DFT results

Sr2Nb5O9 (P4/mmm)
functional: Meep, on r2SCAN
wire-grid extinction ratio at 365 nm: 12.5 dB
wire-grid transmittance at 365 nm: 65 %

Sc₂NbVIr₄Sb₄ (I4̄, tetragonal)
functional: Meep, on r2SCAN with the gap of HSE06
wire-grid extinction ratio at 365 nm: 52.0 dB
wire-grid transmittance at 365 nm: 56 %

MoGeSi (I4mm, tetragonal)
functional: Meep, on r2SCAN
wire-grid extinction ratio at 365 nm: 51.7 dB
wire-grid transmittance at 365 nm: 52 %

RuAsP (Pmn21)
functional: Meep, on r2SCAN with the gap of HSE06
wire-grid extinction ratio at 365 nm: 33.8 dB
wire-grid transmittance at 365 nm: 53 %

Ba₉Pb₁₆Zr₆Ti₂O₂₅Se₂S₁₄ (Fmm2, orthorhombic)
functional: Meep, on r2SCAN with the gap of HSE06
wire-grid extinction ratio at 365 nm: 43.3 dB
wire-grid transmittance at 365 nm: 61 %

ordered Hf₀.₇₅Ti₀.₂₅NiGe (I4̄2m, tetragonal)
functional: Meep, on r2SCAN with the gap of HSE06
wire-grid extinction ratio at 365 nm: 62.9 dB
wire-grid transmittance at 365 nm: 57 %

ScVIr2Sb2 (I-42d)
functional: Meep, on r2SCAN with the gap of HSE06
wire-grid extinction ratio at 365 nm: 54.7 dB
wire-grid transmittance at 365 nm: 59 %

Ta₂NbVIr₄Ge₄ (I4̄2m, tetragonal)
functional: Meep, on r2SCAN with the gap of HSE06
wire-grid extinction ratio at 365 nm: 58.4 dB
wire-grid transmittance at 365 nm: 57 %

LaRuOsB₂ (F222, orthorhombic)
functional: Meep, on r2SCAN
wire-grid extinction ratio at 365 nm: 35.3 dB
wire-grid transmittance at 365 nm: 64 %

NbW₂ (I4/mmm, tetragonal)
functional: Meep, on r2SCAN
wire-grid extinction ratio at 365 nm: 36.2 dB
wire-grid transmittance at 365 nm: 65 %

Ru2Te5 (Pbcn)
functional: Meep, on r2SCAN+rVV10
wire-grid extinction ratio at 365 nm: 43.2 dB
wire-grid transmittance at 365 nm: 63 %

YNiAs (P63/mmc), gap: HSE06, wavelength: 365, period: 100, width: 30, height: 150
functional: Meep, on PBEsol
wire-grid extinction ratio at 365 nm: 23.8 dB
wire-grid transmittance at 365 nm: 67 %

W₂Re₂CN (P6̄m2, hexagonal)
functional: Meep, on r2SCAN
wire-grid extinction ratio at 365 nm: 59.4 dB
wire-grid transmittance at 365 nm: 57 %

Sr₃In₄Ga₂As₆ (P6₃mc, hexagonal)
functional: Meep, on r2SCAN with the gap of HSE06
remark: a lower bound
wire-grid extinction ratio at 365 nm: 67.6 dB

orthorhombic PdS₂ (Pbca, orthorhombic)
functional: Meep, on r2SCAN
wire-grid extinction ratio at 365 nm: 22.6 dB
wire-grid transmittance at 365 nm: 67 %

TaMo₂Si₆ (C222, orthorhombic)
functional: Meep, on r2SCAN
wire-grid extinction ratio at 365 nm: 50.3 dB
wire-grid transmittance at 365 nm: 58 %

PbPTe3 (R-3)
functional: Meep, on r2SCAN with the gap of HSE06
wire-grid extinction ratio at 365 nm: 42.7 dB
wire-grid transmittance at 365 nm: 62 %

DyBiSbAsSe₆ (P2₁/m, monoclinic)
functional: Meep, on r2SCAN with the gap of HSE06
wire-grid extinction ratio at 365 nm: 58.4 dB
wire-grid transmittance at 365 nm: 58 %

HfIr₃B (Pm3̄m, cubic)
functional: Meep, on r2SCAN
wire-grid extinction ratio at 365 nm: 50.9 dB
wire-grid transmittance at 365 nm: 55 %

MgV2Co3Sb3 (Imm2)
functional: Meep, on r2SCAN with the gap of HSE06
wire-grid extinction ratio at 365 nm: 44.5 dB
wire-grid transmittance at 365 nm: 62 %

V₂C (P4₂/mnm, tetragonal)
functional: Meep, on r2SCAN
wire-grid extinction ratio at 365 nm: 31.3 dB
wire-grid transmittance at 365 nm: 65 %

FeRh₃O₆ (R3, rhombohedral)
functional: Meep, on r2SCAN+U with the gap of HSE06
wire-grid extinction ratio at 365 nm: 31.9 dB
wire-grid transmittance at 365 nm: 63 %

CoTe₃ (Pnnm, orthorhombic)
functional: Meep, on r2SCAN+rVV10
wire-grid extinction ratio at 365 nm: 35.1 dB
wire-grid transmittance at 365 nm: 66 %

Ti₃W₂ReSi₁₂ (P2, monoclinic)
functional: Meep, on r2SCAN
wire-grid extinction ratio at 365 nm: 57.8 dB
wire-grid transmittance at 365 nm: 58 %